Calculated properties

formula; symmetry; system; functional; remark; result
CaSi; Cmcm; stoichiometric crystal; r2SCAN + transition-state theory with r2SCAN vibrations; "this method missed its lab check on diffusion in compounds; uses lower magnetic states in which it wasn't relaxed; a lower path may exist"; "Arrhenius activation energy at 300 °C of the net-transport (not tracer) diffusivity of whole formula units (along c) 2.67 eV; log10 of the net-transport (not tracer) diffusivity of whole formula units in cm²/s at 100 °C (along c) -36.6; log10 of the net-transport (not tracer) diffusivity of whole formula units in cm²/s at 300 °C (along c) -24.0; log10 of the net-transport (not tracer) diffusivity of whole formula units in cm²/s at 400 °C (along c) -20.5; prefactor of the net-transport (not tracer) diffusivity of whole formula units (along c) 0.3 cm²/s; activation volume of the net-transport (not tracer) diffusivity of whole formula units (along c) 1.31 atomic volumes"
interstitial O₂ molecule in InGaZnO₄ (amorphous, low density, 4.75 g/cm³); -; at a site beside a void where it rests at charge 0 as a triplet O2 molecule, with O bonded to no metal, and O bonded to Zn at 2.45 Å, Fermi level at the conduction band minimum, against O2 gas; r2SCAN; "a learned potential made the glass; not checked against measurements, and a related check on crystals missed; without dispersion; one site in one model; in a larger cell the conduction band may take its electrons; includes a lasting rearrangement of the glass"; formation energy (charge -2) -0.50 eV
gaseous 1-isopropylcyclopentadiene (iPrCpH); -; "C atom (bonded to H and 2 C; C-C 1.35 to 1.46 Å; the higher in binding energy of 2 such), isolated molecule"; r2SCAN ΔSCF on r2SCAN+rVV10 geometries; -; "core-level C 1s binding energy (from the vacuum level, calibrated to one measured line) 290.04 eV; core-level C 1s binding-energy shift (relative to C bonded to 4 H in gaseous CH4) -0.80 eV; initial-state part of the C 1s shift (relative to C bonded to 4 H in gaseous CH4) 0.40 eV; final-state (screening) part of the C 1s shift (relative to C bonded to 4 H in gaseous CH4) -1.20 eV"
gas-phase dissociation InMe(OH) → In(OH) + CH3; -; -; B2GP-PLYP-D3(BJ)//ωB97X-D3(BJ); not checked against measurements; bond dissociation energy at 0 K 0.55 eV
amorphous In-Ga-Zn-O (In:Ga:Zn = 1:3:6); -; "Zn atom (bonded to 5 O; 3.50 Å from the defect) at an O vacancy holding one H (charge -1; as H on metal; the missing O was bonded to 1 Ga and 2 Zn; nearest metals Ga at 1.5 Å, Zn at 1.7 Å, Zn at 1.8 Å, Zn at 2.7 Å and Ga at 3.3 Å)"; LAK on r2SCAN geometries; "such values missed their lab check; a learned potential made the glass; metals trap two of the electrons, and in HSE06 such forms are almost never as stable as charge +1; the sign means little, as η is near 1"; quadrupole coupling C_Q of ⁶⁷Zn 13.6 MHz
amorphous HfO2 with 6.7 OH per nm²; -; "bis(cyclopentadienyl)dimethylhafnium adsorbed on a full inhibitor layer of (dimethylamino)trimethylsilane (bound by SiMe3(NMe2) + H* → SiC3H9* + C2H7N; 2.5 per nm²), less one molecule per cell,, 1.19 nm² cell"; ωB97M-V//r2SCAN+rVV10; "not checked against measurements; one patch of a glass that a learned potential made"; molecular adsorption energy (negative if bound) -1.25 eV
alpha-ZrSi; -; r2SCAN structure, axes b < c < a; LAK; -; "product ρλ of resistivity and mean free path (constant mean free path, along a) 31.3 ×10⁻¹⁶ Ω m²; product ρλ of resistivity and mean free path (constant mean free path, along b) 30.2 ×10⁻¹⁶ Ω m²; product ρλ of resistivity and mean free path (constant mean free path, along c) 33.0 ×10⁻¹⁶ Ω m²; product ρλ of resistivity and mean free path (constant mean free path, from the conductivity's mean over directions) 31.5 ×10⁻¹⁶ Ω m²"
beta-SiC; -; carbon–hydrogen defect pair (C_Si–Hᵢ), in its lowest form at each charge; r2SCAN; not checked against measurements; "lowest principal value of the elastic dipole (positive if it expands the crystal) (charge +1, Fermi level at the valence band top) -13.0 eV; middle principal value of the elastic dipole (positive if it expands the crystal) (charge +1, Fermi level at the valence band top) -13.0 eV; highest principal value of the elastic dipole (positive if it expands the crystal) (charge +1, Fermi level at the valence band top) 11.3 eV"
gas-phase ion-pair formation e⁻ + GeMe3(vinyl) → GeMe2(vinyl)⁺ + CH3⁻ + e⁻; -; -; CCSD(T)//ωB97X-D3(BJ); not checked against measurements; thermochemical threshold energy at 0 K 9.63 eV
layer of I adatoms on the Al-terminated (100) surface of RuAl; -; 1.07 nm² cell; rev-vdW-DF2; -; "work function (6.5 per nm²) 5.18 eV; mean Bader charge per adsorbate (6.5 per nm²) -0.67 e; work function (7.4 per nm²) 5.35 eV; mean Bader charge per adsorbate (7.4 per nm²) -0.65 e; work function (8.4 per nm²) 5.26 eV; mean Bader charge per adsorbate (8.4 per nm²) -0.58 e"
4H polytype of SiC (P6₃mc) with antimony substituted for 6.25% of its carbon atoms (3.0×10²¹ dopants per cm³); -; periodic array of neutral dopants, site beside 4 Si (hexagonal), at the undoped r2SCAN lattice, site symmetry 3m, no spin-orbit coupling; TASK on r2SCAN geometries; "not checked against measurements; another form is close in energy, and other methods may prefer it; the valence band edge is ill-defined"; "calculated mean energy of the lowest majority-spin impurity band in the gap (above the valence band edge) 0.19 eV; calculated bottom of the lowest majority-spin impurity band in the gap (above the valence band edge) -0.24 eV; calculated top of the lowest majority-spin impurity band in the gap (above the valence band edge) 0.98 eV; filling of the lowest majority-spin impurity band in the gap 100 %; share on Sb of the lowest majority-spin impurity band in the gap 35 %; share on Sb's neighbors of the lowest majority-spin impurity band in the gap 16 %"
hexagonal La₂O₃; -; yttrium replacing lanthanum (Y_La), net spin 1 μB at charge +1 and 0 μB at charge 0; HSE06; "the host also self-traps holes; such energies were too low in their lab check"; vertical photoionization energy (hole release from charge +1) 1.98 eV
gaseous TaOI2⁻; -; triplet, anion of: diiodooxotantalum; B2GP-PLYP-D3(BJ)//ωB97X-D3(BJ); "the singlet is spin-contaminated, so the true gap may differ much; a ground state's spin is unsure"; electronic energy of the singlet relative to the triplet 0.02 eV
step in which adsorbed MoO(OH)Cl₂ and adsorbed H react to give adsorbed MoOCl₂ and adsorbed H₂O on Mo(321); -; -; rev-vdW-DF2; this method puts whole depositions too far uphill; reaction energy (each species adsorbed separately) 1.26 eV
amorphous In-Ga-Zn oxide (In:Ga:Zn = 1:1:2); -; "O atom (bonded to 1 In, 1 Ga and 1 Zn; 3.62 Å from the defect) at interstitial H (charge -1; as a hydroxyl; nearest metals Ga at 2.4 Å, In at 2.6 Å, Zn at 2.9 Å, Ga at 3.1 Å and Ga at 3.3 Å)"; r2SCAN; "not checked against measurements; a learned potential made the glass; metals trap two of the electrons, and in HSE06 such forms are almost never as stable as charge +1; includes a lasting rearrangement of the glass; without the cell's charged background, about 0.2 eV higher per unit of positive charge; with the core hole its sign may differ"; "initial-state O 1s binding-energy shift (relative to its element's mean in the defect-free film) -0.33 eV; initial-state O 1s binding-energy shift (relative to the same atom without the defect) 0.08 eV"
CH₃O adsorbed on Co/Si-terminated CoSi(100); -; 1.17 nm² cell; optB88-vdW//rev-vdW-DF2; "not checked against measurements; the surface itself rearranges"; mean formation energy per adsorbate (6.8 per nm², against CH4(g), H2O(g) and H2(g)) 0.20 eV
a shorted capacitor of tetragonal (P4mm) PbTiO3 (001) between Cu(001) electrodes; -; 17 cation planes thick, ending in PbO, fcc Cu strained to fit the film, abrupt single-domain model, at the interface that the polarization points toward; r2SCAN+rVV10; "not checked against measurements; the electrode is strained by up to 8.7%"; "areal density of contacts from the film's Pb to the electrode's Cu 6.6 per nm²; shortest length of contacts from the film's Pb to the electrode's Cu 2.57 Å; mean length of contacts from the film's Pb to the electrode's Cu 2.57 Å"
gas-phase reaction Si(OMe)4 + NH3 → Si(NH2)(OMe)3 + MeOH; -; -; transition-state theory on PBE0-D3(BJ); "not checked against measurements; the barrier from the reactants' complex may be much higher"; "log10 of the rate per molecule in s⁻¹ under 100 Pa of the co-reactant (200 °C) -10.2; log10 of the rate per molecule in s⁻¹ under 100 Pa of the co-reactant (300 °C) -8.0; log10 of the rate per molecule in s⁻¹ under 100 Pa of the co-reactant (400 °C) -6.4"
dissociation of an isolated BCl₂Br molecule into BClBr and Cl⁻ upon capture of a free electron; -; -; ωB97M-V//ωB97X-D3(BJ); not checked against measurements; thermochemical threshold energy at 0 K 1.56 eV
the gas-phase ion-pair formation e⁻ + Nb(NMe2)5 → Nb(NMe2)4⁺ + NMe2⁻ + e⁻; -; -; PBE0-D3(BJ)//ωB97X-D3(BJ); not checked against measurements; thermochemical threshold energy at 0 K 6.44 eV
Rh₂Y₃Si₃; Cmcm; r2SCAN structure, axes a < b < c; LAK; -; ballistic conductance per area (across the (111) plane) 0.315 ×10¹⁵ S/m²
gaseous ScH(vinyl)2; -; name: hydridodivinylscandium; ωB97M-V without VV10//ωB97X-D3(BJ); not checked against measurements; mean static electronic polarizability 12.8 Å³
α-Si₃N₄; -; interstitial aluminum atom (Alᵢ), with the pure elements as reservoirs; rev-vdW-DF2 with HSE06 band edges; "a lower state may be missing; the guest may have taken a host atom's site; not checked against measurements"; "formation energy with Fermi level in mid gap 3.36 eV; most stable charge with Fermi level in mid gap 1 e"
diamond cubic Si; -; gold–nitrogen defect pair (Au_Si–N_Si), charge 0, spin 1, about C3v symmetry, nucleus: Si with 4 Si at 2.36 Å, 5.9 Å from the atom with the most spin, mean of 3 alike; PBEsol on HSE06 geometries; "the ground state is unsure; the isotropic part lacks core polarization"; "isotropic ²⁹Si hyperfine coupling a -5.43 MHz; axial ²⁹Si hyperfine coupling b (A∥ = a + 2b) -1.42 MHz"